Simulation summary

Compound	Method	Saturation magnetization [T]	Spin polarisation P(E_F) [%]
CsCl-type BiTh	r2SCAN+rVV10	0.14	-8